First-principles data

theta-Al2O3 (C2/m), Mo substituting for Al (6-fold site), 1 in 12 by B1WC => calculated largest spacing between adjacent energy levels near the Fermi level 3.405 eV, calculated gap between the highest occupied and lowest unoccupied levels 3.405 eV, total spin moment ms of the cell 3 Bohr magnetons; vs measured: undoped Al2O3 (θ, C2/m): band gap 7.4 eV
Ga6As5Sb (P3m1) by HSE06 => calculated largest spacing between adjacent energy levels near the Fermi level 0.399 eV, calculated gap between the highest occupied and lowest unoccupied levels 0.399 eV
SrZnOTe(100) (Cmc2_1), film thickness 6.4 Å by r2SCAN => electron affinity χ 2.3 eV
magnesium cadmium hafnium nitride (Mg2CdHf3N6) (P31m) by SevenNet-l3i5 (machine-learned potential) => formation enthalpy -1.2 eV atom⁻¹
In4GaP2As3(100) (C2), film thickness 14.0 Å by PBEsol => calculated lowest direct bandgap 0.876 eV
indium gallium aluminum arsenide (In4Ga3AlAs8) (Pm), neutral Ga on the As site (site 2 of 8), relative to the pure elements, supercell of 32 atoms by PBEsol (remark: doubtful) => E_form 1.7 eV
lanthanum cobalt germanide (La3Co2Ge4) (C2/m), Si on the Ge site (3-fold site), 1-in-12 replacement by r2SCAN => average DOS within approximately ±0.4 eV of the Fermi level 0.584 states/eV per atom
Ge2Si3C3 (Pm), B on the Ge site (site 2 of 2), 1-in-8 replacement by PBEsol (remark: doubtful) => substitutional energy -0.2 eV